{"compound": "amorphous InGaZnO4 of low density (4.75 g/cm³)", "system": "Zn atom (bonded to 4 O at 1.91 to 2.15 Å), defect-free, quenched sample 2", "method": "r2SCAN", "remark": "such values missed their lab check; a learned potential made the glass", "⁶⁷Zn NMR quadrupolar coupling parameter C_Q [MHz]": 43.9, "electric field gradient asymmetry parameter": 0.62}